Computed values

[r2SCAN ΔSCF on r2SCAN+rVV10 geometries] bare Cu(100), Si atom (in ClH2Si; bonded to 2 H and Cl, and to 4 Cu of the surface) of the adsorbed product of the step SiH2Cl2 → SiH2Cl* + Cl*, coverage 0.99 per nm² (remark: its lab check passed, but had no case like this; the product may have lower forms): Si 2p3/2 binding energy (referenced to the Fermi level, calibrated to one measured line) = 100.52 eV
[r2SCAN+rVV10] hydroxylated monoclinic HfO2(-111), with 2.3 terminal OH and 2.3 bridging OH per nm², band of the rock of CH3 bonded to Al and Hf (mixed with the rock of CH3 bonded to Al; 2 modes per cell) at the reacting site after the step O-H* + AlMe3 → O-AlMe2* + CH4, 1.3 nm² cell (remark: not checked against measurements; the product may have lower forms): IR intensity per cell with the field normal to the surface = 4.6 km/mol
[hybrid DFT (HSE06)] alpha-gallium mononitride, interstitial W atom, charge +1, spin 1/2, about Cs symmetry, nucleus: W with 3 N at 1.81 to 2.16 Å and 4 Ga at 2.34 to 2.71 Å, part of the defect and with the most spin (remark: transition-metal guests' couplings missed their lab check; much of the isotropic part may be the PAW potential's error; the PAW potential made test molecules' isotropic parts too large; the orbital term is left out, and may be large; the isotropic part lacks core polarization; in a test radical the isotropic part was over 25% off the all-electron value): isotropic component of the ¹⁸³W hyperfine interaction = -19.9 MHz
[hybrid DFT (HSE06)] C on Si's site near the interface of pseudomorphic Si0.75Ge0.25 on Si(001), depth 2.1 Å in Si0.75Ge0.25 from interface 1, 4 Si nearest neighbours (remark: one site in one model; shallow levels aren't counted): equilibrium defect charge state across the full band gap of Si0.75Ge0.25 = 0.00 e